| compound | symmetry | system | theory | γ_surf [J/m²] |
|---|---|---|---|---|
| Mo4Ni2N | Fd-3m | (111) surface, no spin | r²SCAN | 2.54 |
| Rh5MoTi6(132) surface | #65 | - | r²SCAN | 2.05 |
| Pt3Ni7(110) surface | #25 | - | r²SCAN | 1.81 |
| VTi4Si3(111) surface | #140 | - | r²SCAN | 2.33 |
| Hg2InBi5 | Cm | (100) surface | r2SCAN+rVV10 | 0.45 |
| WTa2B2(110) surface | #127 | - | r²SCAN | 3.78 |
| InV2N(10-11) surface | #194 | - | r²SCAN | 1.59 |
| brannerite-type thorium titanate(110) surface | - | - | r2SCAN+rVV10 | 1.03 |
| Cu16AlB15Se32 | I-4 | (100) surface | r²SCAN | 1.22 |
| Pt40Fe15Sc(010) surface | #1 | - | r²SCAN | 1.98 |
| Ir2Sc7S2(011) surface | #44 | - | r2SCAN+rVV10 | 1.15 |
| orthorhombic perovskite barium metaplumbate(001) surface | - | - | r²SCAN | 0.97 |
| AlY2H2(041) surface | #63 | - | r²SCAN | 1.02 |
| BiPbPd2(11-1) surface | #8 | - | r²SCAN | 0.68 |
| Al3Co4Ta(101) surface | #139 | - | r²SCAN | 2.66 |
| AlNb3N(110) surface | #63 | - | r²SCAN | 2.54 |